Simulation summary

Compound; Symmetry; Case; Theory; Remark; Result
gas-phase reaction GeH3(hmds) → GeH2 + SiMe3(NHSiMe3); -; hmds: bis(trimethylsilyl)amido; PBE0-D3(BJ); not checked against measurements; "ΔH_rxn at 298 K 160.0 kJ mol⁻¹; entropy change of the reaction at 298 K and 1 bar 172 J/(mol K)"
bare amorphous InGaZnO4 substrate; -; "surface O atom (bonded to Ga, and to Ta of the adsorbate; 0.4 Å above the adsorbate-free surface's top heavy atom) beside intact adsorbed Ta(NMe2)5, surface concentration Γ = 0.86 nm⁻²"; r2SCAN ΔSCF on r2SCAN+rVV10 geometries; "its lab check passed, but had no case like this; one small patch, and a learned potential made the glass; partly dissociated, with a bond stretched by over 18%; at best metastable, as a reacted form is lower; a bond of the surface opens"; "O 1s core-level binding energy (CLBE, from the surface's pre-adsorption vacuum level, aligned to one measured peak) 535.88 eV; O 1s relative binding energy (substrate line set to zero) -0.16 eV; ΔBE_initial(O 1s) vs. substrate peak -0.21 eV; final-state (screening) contribution to the O 1s binding energy shift from the substrate line 0.05 eV"
Ru(0001), with a quarter layer of O in hcp hollows (2×2); -; Cl atom (bonded to 3 Ru of the surface) of reacted SiMe3Cl (split into C3H9Si (on O) and Cl (on Ru)), coverage 0.99 per nm²; PBEsol ΔSCF on r2SCAN+rVV10 geometries; "its lab check passed, but had no case like this; other products may be lower"; binding energy of the Cl 2p3/2 photoemission line (zero at the Fermi level, calibrated using one measured line) 198.68 eV
amorphous In-Zn-O with In:Zn = 1:3; -; "O atom (bonded to 2 In and 2 Zn; 2.19 Å from the defect) at interstitial H (charge +1; as a hydroxyl; nearest metals Zn at 2.4 Å, Zn at 2.4 Å, Zn at 2.4 Å, In at 2.5 Å and In at 2.7 Å)"; LAK on r2SCAN geometries; "such values missed their lab check; a learned potential made the glass; the sign means little, as η is near 1"; electric quadrupole coupling constant C_Q of the O-17 nucleus 0.96 MHz
GeSe2 glass; -; reaction Se-Se + HF → Se-F + H-Se of one molecule with one Se-Se bond, lowest of all such bonds tested; PBE0-D3(BJ) on r2SCAN+rVV10 geometries; "the same calculation in r2SCAN+rVV10 missed its lab check on reaction energies; a learned potential made the glass"; E(product) − E(empty glass) − E(free molecule) 0.93 eV
cubic CuTe2 (copper ditelluride); Pa-3; at the r2SCAN equilibrium geometry; PBEsol + Boltzmann transport with a constant mean free path; the same calculation in r2SCAN missed its lab check; "apparent carrier concentration from the magnitude of the mean Hall coefficient at 295 K 10.0 ×10²² cm⁻³; Hall mobility at 295 K normalized to a 1 nm mean free path 0.311 cm2/V·s"
Si2ON2; Cmc21; Ru on Si's site, with the pure elements as reservoirs; r2SCAN with HSE06 band edges; "not converged with the cell's size; not checked against measurements"; "formation energy with the Fermi level at midgap 7.01 eV; defect charge state q (E_F at midgap) 0.00 e"
bare RuAl(110) surface; -; S atom (bonded to 2 Ru and Al of the surface) of reacted H2S (split into S (on Al and Ru) and 2 × H (on Ru)), surface concentration Γ = 1.00 nm⁻²; r2SCAN+rVV10; other products may be lower; "sulfur–ruthenium bond distance to the surface 2.29 Å; sulfur–aluminum bond distance to the surface 2.37 Å; perpendicular height above the outermost heavy atom of the adsorbate-free substrate 1.8 Å"
water-solvated [Cu(C3H4N2)(OH)] complex; -; "linear, singlet, ligand bound by 1 ring N, protonated at ring N; ligand, in any protonation state: imidazole"; ωB97M-V/SMD//B3LYP-D4 with no outer waters; -; "intrinsic atomic orbital (IAO) charge of the Cu atom 0.67 e; intrinsic atomic orbital charge on the imidazole ligand 0.15 e; IAO fragment charge of the hydroxido ligand -0.82 e; IAO charge on the most positive H 0.376 e"
Si(100)-(2×1) passivated with one H per dimer atom (two per dimer); -; "etch step (*O)(*Si)(*SiH)SiF + HF(g) + H2O(g) → (*O)(*Si)SiF2 + *SiH2 + H2O(g) (HF breaking the Si-Si dimer bond, with H2O as the proton's relay; O inserted in one of its back bonds), periodic surface cell, 1.18 nm² in area"; ωB97M-V//r2SCAN+rVV10 with a CCSD(T) cluster correction; r2SCAN+rVV10 missed its lab check on barriers; "E_a from the adsorbed state 1.33 eV; energy of the transition state relative to the isolated reactants 0.52 eV; E_TS − E_products(ads) 2.70 eV"
cubic Rh (rhodium); Fm-3m; free-standing 0.66 nm thick (111) film, 3 atomic layers thick, top surface covered by an ordered hydrogen overlayer at 8 atoms nm⁻², T = 300 K, current ∥ [10-1]; PBEsol on rescaled r2SCAN geometries; "not checked against measurements; functionals differ widely on its moments"; "ballistic conductance per unit width at E − E_F = -0.2 eV 17.0 G₀/nm; ballistic conductance per unit width at E − E_F = -0.1 eV 16.4 G₀/nm; ballistic conductance per unit width at E − E_F = +0.1 eV 15.8 G₀/nm; ballistic conductance per unit width at E − E_F = +0.2 eV 16.0 G₀/nm"
the gas-phase dissociative ionization e⁻ + Zr(NMe2) → Zr + NMe2⁺ + 2 e⁻; -; -; r2SCAN-D4//ωB97X-D3(BJ); "not checked against measurements; a ground state's spin is unsure; an atom's spin-orbit lowering may be too small; the ion is taken intact, though it has a lower isomer"; thermochemical onset at 0 K 12.02 eV
Al–Gd co-doped polar o-phase ZrO2 (Pca2_1) with Al on 6.25% and Gd on 6.25% of cation sites, compensated by vacancies on 3.12% of O sites; -; σ = 0, Zr28Al2Gd2O62 SQS (one configuration), monodomain, direction 1 = longest axis, direction 3 = +P defined from the fluorite structure; DFT-PBEsol; "not checked against measurements; a more distorted form of the stress-free polar phase is lower"; "piezoelectric tensor component d33 -4.7 pm/V; piezoelectric tensor component d31 -3.2 pm/V; piezoelectric tensor component d32 -1.9 pm/V; piezoelectric tensor component d15 -4.2 pm/V; piezoelectric tensor component d24 11.9 pm/V; substrate-clamped piezoelectric response d33,f along c -6.20 pm/V"
Hf(NMe2)4 adsorbed on W(110), with half a layer of O in threefold hollows (2×1); -; coverage 0.88 per nm², reacted: split into HfC6H18N3 (on O and W) and C2H6N (on W), 1 Hf-N bond opened; r2SCAN+rVV10; "not checked against measurements; other products may be lower"; E_ads for reactive adsorption from the gas phase (negative if exothermic) -3.30 eV
aqueous [PO4]³⁻; -; tetrahedral, singlet; ωB97M-V/SMD//B3LYP-D4 with 12 explicit outer waters; -; average total IAO charge on the outer-sphere water molecules -1.07 e
Al0.75Sc0.25N (wurtzite), La content 8.33% of cation sites; -; (0001)-oriented film at 0% biaxial strain, single Al32Sc12La4N48 special quasirandom structure; r2SCAN+rVV10; -; "density 3.809 g cm⁻³; effective polar phonon frequency (⊥ c) 551 1/cm; effective polar phonon frequency (∥ c) 446 1/cm"
wurtzite ZnO with Be on 50% of the cation sites; -; stress-free, one quasi-random Zn24Be24O48 cell, single domain; DFT-PBEsol; "not checked against measurements; functionals disagree widely"; piezoelectric coefficient e33 0.70 C m⁻²
gaseous Nb(NtBu)H3; -; name: (tert-butylimido)trihydridoniobium; binary-encounter-Bethe (BEB) theory on Hartree-Fock orbitals with an ωB97M-V threshold; "not checked against measurements; Hartree-Fock's electronic state may differ from DFT's"; "electron-impact ionisation rate coefficient for Maxwellian electrons at kT = 2 eV 4.2e-16 m³/s; electron-impact ionisation rate coefficient for Maxwellian electrons at kT = 3 eV 3.6e-15 m³/s; electron-impact ionisation rate coefficient for Maxwellian electrons at kT = 5 eV 2.4e-14 m³/s; electron-impact ionisation rate coefficient for Maxwellian electrons at kT = 10 eV 1.3e-13 m³/s"
Me-amd overlayer on the mixed Co/Si-terminated (110) face of CoSi2; -; 1.21 nm² cell, Me-amd: N,N'-dimethylacetamidinate; r2SCAN+rVV10//rev-vdW-DF2; not checked against measurements; "mean formation energy per adsorbate at 0.8 per nm², referenced to CH4(g), NH3(g) and H2(g) 3.09 eV; mean formation energy per adsorbate at 1.6 per nm², referenced to CH4(g), NH3(g) and H2(g) 3.14 eV; mean formation energy per adsorbate at 2.5 per nm², referenced to CH4(g), NH3(g) and H2(g) 3.25 eV; mean formation energy per adsorbate at 3.3 per nm², referenced to CH4(g), NH3(g) and H2(g) 3.44 eV"
amorphous Si3N4 with 4.3 NH2 and 4.3 NH per 100 Å² of surface; -; "tetraisopropoxohafnium adsorbed on a full inhibitor layer of acetylacetone (enol) (bound by Hacac + NH2* → C5H7O2* + NH3; 3.4 per nm²), lateral cell area 1.16 nm², under 10 Pa of gas"; transition-state theory on optB88-vdW//r2SCAN+rVV10; "not checked against measurements; crowded by its periodic images; one patch of a glass that a learned potential made; the slab has a lower form; with estimated vibrations"; log10 of the fractional coverage of physisorbed or chemisorbed intact molecules in equilibrium with the gas at 250 °C, not counting reactions -3.3
CHCHCHC(C)CH* on the Ni-terminated δ-Ni2Si(100) surface (axes b < a < c); -; -; optB88-vdW//rev-vdW-DF2; the same calculation in rev-vdW-DF2 missed its lab check; ΔE_form (ref. CH4(g) and H2(g)) 7.73 eV
gas-phase reaction RuO2 → RuO + O; -; -; ωB97M(2)//PBE0-D3(BJ); "not checked against measurements; far from the other functionals; spin-orbit coupling is treated only roughly"; Δ_rH(298 K) 569.2 kJ mol⁻¹
O-vacancy defect in amorphous In2O3; -; -; HISS + transition-state theory with r2SCAN prefactors; "a learned potential made the glass; not checked against measurements"; standard deviation over samples of the activation energy of the defect's diffusivity at charge +2, 100 to 400 °C 0.24 eV
monoclinic HfO2; P21/c; Cr on Hf's site, charge +2, spin 1, about C1 symmetry, nucleus: O with 1 Cr at 1.65 Å and 2 Hf at 2.30 to 2.81 Å, 1.65 Å from the atom with the most spin; r2SCAN on HSE06 geometries; a lower, rearranged state exists; "oxygen-17 quadrupole coupling constant (QCC) -1.40 MHz; atomic spin population (Voronoi partitioning) -0.076 electrons"